{"formula": "bare tetragonal W2N(001), of the β-Mo2N type", "case": "etch step *NH + HF(g) → F (on 1 W) + *NH-H (HF splitting its H-F bond; once the site has reacted with 1 HF), 1.46 nm² surface cell", "xc": "RPBE//r2SCAN+rVV10", "remark": "not checked against measurements; a higher saddle may lie on the way; its electronic state is in doubt; the saddle covers only a later part of the step; the saddle covers only part of the step; the surface is metastable, as it has a lower form", "transition-state energy relative to the final state, ETS − EFS [eV]": 1.61}